{"compound": "TmPdSn", "space_group": "P-62m, No. 189", "method": "r²SCAN", "ε_2^inter(0.5 eV)": 17, "ε_2^inter(0.75 eV)": 8.4, "ε_2^inter(1 eV)": 19, "ε_2^inter(1.25 eV)": 33, "ε_2^inter(1.5 eV)": 35, "ε_2^inter(2 eV)": 17}
{"compound": "Sc8CAs3Se4", "space_group": "R-3m, No. 166", "method": "r²SCAN", "partial DOS of Sc 3d states at E_F per eV and Sc atom": 0.67, "partial DOS of C 2p states at E_F per eV and C atom": 0.051, "partial DOS of As 4s states at E_F per eV and As atom": 0.004, "partial DOS of As 4p states at E_F per eV and As atom": 0.074, "partial DOS of Se 4p states at E_F per eV and Se atom": 0.070}
{"compound": "ordered SrMg0.5Zn0.5", "space_group": "P4/mmm, No. 123", "method": "r²SCAN", "Sr-site V_zz [×10²¹ V/m²]": -0.29, "quadrupole asymmetry parameter for strontium": 0.00, "modulus of the strontium nuclear quadrupole coupling e²Qq/h [MHz]": 2.13, "highest nuclear quadrupole resonance frequency of strontium [MHz]": 0.355, "Mg-site V_zz [×10²¹ V/m²]": -0.14, "quadrupole asymmetry parameter for magnesium": 0.00}
{"compound": "PdGa2I8", "space_group": "C2/m", "method": "HSE", "calculated direct gap E_g^dir [eV]": 2.08, "calculated fundamental gap including spin–orbit effects [eV]": 1.73, "calculated minimum vertical band gap in the presence of SOC [eV]": 1.93}
{"compound": "ordered TlBr0.25Cl0.75", "space_group": "Pmmm, No. 47", "method": "r2SCAN+rVV10", "nearest-neighbour bond length d(Tl–Cl) [Å]": 3.25, "nearest-neighbour bond length d(Tl–Br) [Å]": 3.32}
{"compound": "FeCo5", "space_group": "C2/m, No. 12", "method": "r²SCAN", "magnetization [T]": 2.10, "spin polarization ratio at the Fermi level [%]": -63}
{"compound": "CuNi3S8", "space_group": "R-3", "method": "r²SCAN", "ΔE_f [eV atom⁻¹]": -0.36}
{"compound": "TiCuAl", "space_group": "Amm2, No. 38", "method": "r²SCAN", "magnetic moment per atom [μ_B/atom]": 0.43}
{"compound": "Na2LaCeSn2", "space_group": "P-6m2", "method": "HSE", "calculated bandgap [eV]": 0.00}
{"compound": "La6SbAs5", "space_group": "C2/m, No. 12", "method": "r2SCAN+rVV10", "real relative permittivity (n² − k²) at 633 nm": 8.0, "imaginary part of the dielectric function at 633 nm": 8.5}
{"compound": "Ca3Bi2F", "space_group": "Pnma", "method": "r2SCAN+rVV10", "V/N [Å3/atom]": 27.7}
{"compound": "MgIn2SnO6", "space_group": "R3", "method": "r²SCAN", "band gap pressure coefficient [meV/GPa]": 37.5, "calculated volumetric deformation potential of the energy gap [eV]": -6.05, "calculated a_V (lowest direct gap) [eV]": -6.07, "bulk modulus (K) [GPa]": 161}